First-principles data

BEEF-vdW run on Ag4CuS2 (R-3m, no. 166) (remark: doubtful: the average over energy may be far from the value at the Fermi level itself, and can even change the other way) finished: density of states N(E) averaged over approximately EF ± 0.2 eV = 0.390 states/eV per atom
HSE06 run on LaNi2Zn5, film with its surfaces parallel to the (010) planes, ~7 Å thick, indexed on the ordered crystal's axes, outermost Zn replaced by Cd (remark: doubtful) finished: density of states N(E) averaged over approximately EF ± 0.2 eV = 0.496 states/eV per atom
HSE06 run on Hf2InB2(110) surface (Cmmm, no. 65), 9.1 Å slab finished: density of states N(E) averaged over approximately EF ± 0.2 eV = 0.258 states/eV per atom
rev-vdW-DF2 run on WRh(100) surface (Pmma, no. 51), 11.0 Å slab finished: density of states N(E) averaged over approximately EF ± 0.2 eV = 0.805 states/eV per atom
LDA run on CoSn(10-10) surface (P6_3/mmc, no. 194), 13.3 Å slab finished: density of states N(E) averaged over approximately EF ± 0.2 eV = 1.057 states/eV per atom
HSE12 run on BaCu2Al (Pmmn, no. 59) finished: density of states N(E) averaged over approximately EF ± 0.2 eV = 0.388 states/eV per atom
r2SCAN run on Sc2CuS (Cmcm, no. 63) finished: density of states N(E) averaged over approximately EF ± 0.2 eV = 0.493 states/eV per atom
PBEsol run on Rb2CoF4(001) surface (I4/mmm, no. 139), 13.7 Å slab finished: density of states N(E) averaged over approximately EF ± 0.2 eV = 0.755 states/eV per atom, DOS spin polarization near EF = -100 %, maximum local spin moment = 2.613 μ_B
LDA run on B2 LaTl finished: density of states N(E) averaged over approximately EF ± 0.2 eV = 0.960 states/eV per atom, average Fermi velocity = 2.762 10⁵ m/s
HSE06 run on YbAu3(001) surface (Pmmn, no. 59), 15.6 Å slab (remark: doubtful) finished: density of states N(E) averaged over approximately EF ± 0.2 eV = 0.297 states/eV per atom
mBEEF run on Pd13Sn2 (P-1), (100) surface, 9.0 Å film finished: density of states N(E) averaged over approximately EF ± 0.2 eV = 1.003 states/eV per atom
r2SCAN run on Au4Sn2Bi3 (C2/m), (110) surface, 7.9 Å film finished: density of states N(E) averaged over approximately EF ± 0.2 eV = 0.332 states/eV per atom
HSE06 run on HfNb2Sn (P21/m), (010) surface, 5.4 Å film finished: density of states N(E) averaged over approximately EF ± 0.2 eV = 0.820 states/eV per atom
PBEsol run on TaPt2Pd (Pmmn, no. 59) finished: density of states N(E) averaged over approximately EF ± 0.2 eV = 0.429 states/eV per atom, modulus of rigidity (Hill average) = 103.0 GPa, VRH Young's modulus = 275.0 GPa, ν_VRH = 0.334, polycrystalline longitudinal sound velocity = 4.730 km s⁻¹, transverse elastic wave velocity in the polycrystal = 2.360 km s⁻¹
WC run on Y2ScZn(110) surface (P4mm, no. 99), 4.8 Å slab finished: density of states N(E) averaged over approximately EF ± 0.2 eV = 1.308 states/eV per atom
LDA run on Co3AlSi5(110) surface (C2/c, no. 15), 9.7 Å slab finished: density of states N(E) averaged over approximately EF ± 0.2 eV = 0.603 states/eV per atom